Simulation summary

- YCuPb in P63mc: r²SCAN+rVV10 density of electronic states g(E) within roughly 0.2 eV on either side of the Fermi level 0.144 states/eV per atom
- PtAg, (110) film, about 8 Å thick ({100} on the underlying cubic axes), with Cu for the outermost Ag: r2SCAN density of electronic states g(E) within roughly 0.2 eV on either side of the Fermi level 0.662 states/eV per atom
- HfTi2Sb in Cmcm, (001) surface plane, 3.9 Å film: MS-PBEl density of electronic states g(E) within roughly 0.2 eV on either side of the Fermi level 1.661 states/eV per atom
- MoNi2, (001) slab, about 8 Å thick ({0001} on the underlying hexagonal axes): LDA density of electronic states g(E) within roughly 0.2 eV on either side of the Fermi level 0.946 states/eV per atom
- Sc4Pd5Ag in P4/mmm, (110) surface plane, 9.3 Å film: HSE06 (remark: doubtful) density of electronic states g(E) within roughly 0.2 eV on either side of the Fermi level 0.378 states/eV per atom
- B19 TiAu martensite, (100) surface plane, 18.4 Å film: PBEsol density of electronic states g(E) within roughly 0.2 eV on either side of the Fermi level 1.140 states/eV per atom, spin polarisation near the Fermi level 2.34 %, max. atomic spin moment ms 0.736 Bohr magnetons
- NbWB in Cmcm, (100) surface, 8.1 Å film: PBEsol density of electronic states g(E) within roughly 0.2 eV on either side of the Fermi level 0.752 states/eV per atom
- L12 TaRh3, (111) surface plane, 8.9 Å film: optB88-vdW density of electronic states g(E) within roughly 0.2 eV on either side of the Fermi level 1.037 states/eV per atom
- CoNiCu6 in R3m, (11-20) surface plane, 3.7 Å film: PBEsol density of electronic states g(E) within roughly 0.2 eV on either side of the Fermi level 0.664 states/eV per atom, spin polarisation near the Fermi level -53.05 %, max. atomic spin moment ms 1.905 Bohr magnetons
- ScPt2Zn in P4/mmm, (110) surface plane, 9.3 Å film: r2SCAN density of electronic states g(E) within roughly 0.2 eV on either side of the Fermi level 0.306 states/eV per atom
- AgSnMnTe3, (001) slab, about 9 Å thick (on the ordered crystal's own axes): WC density of electronic states g(E) within roughly 0.2 eV on either side of the Fermi level 0.234 states/eV per atom, spin polarisation near the Fermi level 88.41 %, max. atomic spin moment ms 3.762 Bohr magnetons
- plutonium trichloride in P63/m: PBEsol (remark: doubtful) density of electronic states g(E) within roughly 0.2 eV on either side of the Fermi level 2.173 states/eV per atom, spin polarisation near the Fermi level 100 %